Hf2NbGe (P4/mmm, No. 123); HISS; cell volume per atom 19.0 Å³ per atom
Sr4SbTe2Cl (I4/mmm, No. 139); r2SCAN50; calculated VBM–CBM gap 3.79 eV